Simulation summary

formula; space group; theory; result
NaPu₂F₉; Cc; r2SCAN+U; "nearest-neighbour Pu–F distance 2.24 angstrom; nearest-neighbour Na–F distance 2.33 angstrom"
PbReO4Cl; C2/m; r2SCAN+rVV10; "nearest-neighbour Re–O distance 1.72 angstrom; nearest-neighbour Pb–O distance 2.53 angstrom; nearest-neighbour Pb–Cl distance 2.71 angstrom"
Mg(VO)4(PO4)4; P1; r2SCAN+U; "nearest-neighbour P–O distance 1.51 angstrom; nearest-neighbour V–O distance 1.59 angstrom; nearest-neighbour Mg–O distance 2.02 angstrom"
HgV₂O₂F₈; P1̄; r2SCAN+rVV10; "nearest-neighbour V–O distance 1.55 angstrom; nearest-neighbour V–F distance 1.80 angstrom; nearest-neighbour Hg–F distance 2.20 angstrom"
Fe3Co; P2/m; r2SCAN; "nearest-neighbour Fe–Co distance 2.45 angstrom; d_NN(Fe–Fe) 2.45 angstrom"
Hf2PtCu3; P4mm; r2SCAN; "nearest-neighbour Hf–Cu distance 2.65 angstrom; d_NN(Cu–Cu) 2.67 angstrom; nearest-neighbour Hf–Pt distance 2.74 angstrom"
C₉H₉NO₂; P1̄; r2SCAN+rVV10; "nearest-neighbour H–N distance 1.03 angstrom; nearest-neighbour C–H distance 1.08 angstrom; nearest-neighbour C–O distance 1.24 angstrom; d_NN(C–C) 1.39 angstrom"
Mg₇Zn₂; P3̄m1; r2SCAN; "nearest-neighbour Mg–Zn distance 2.79 angstrom; d_NN(Mg–Mg) 2.91 angstrom"
SrSn₄Se₈; R3̄m; r2SCAN+rVV10; "nearest-neighbour Sn–Se distance 2.75 angstrom; nearest-neighbour Sr–Se distance 3.08 angstrom"
BaAmO₃; C2/c; r2SCAN; "nearest-neighbour Am–O distance 2.17 angstrom; nearest-neighbour Ba–O distance 2.72 angstrom"
Ca₆In₂ON; Fm3̄m; r2SCAN; "nearest-neighbour Ca–N distance 2.42 angstrom; nearest-neighbour Ca–O distance 2.47 angstrom; nearest-neighbour Ca–In distance 3.46 angstrom"
Y4RhPd3; Pmm2; r2SCAN; "nearest-neighbour Y–Rh distance 2.78 angstrom; d_NN(Pd–Pd) 2.86 angstrom; nearest-neighbour Y–Pd distance 2.90 angstrom"
Au₇Al₃; P6₃mc; r2SCAN; nearest-neighbour Au–Al distance 2.58 angstrom
ThNiAs; I41md; r2SCAN; "nearest-neighbour Ni–As distance 2.35 angstrom; nearest-neighbour Th–Ni distance 3.10 angstrom"
Ti₄Ru₃Pt; Pmmm; r2SCAN; "nearest-neighbour Ti–Ru distance 2.61 angstrom; nearest-neighbour Ti–Pt distance 2.68 angstrom"
Sc₂Si; P6̄2m; r2SCAN; nearest-neighbour Sc–Si distance 2.72 angstrom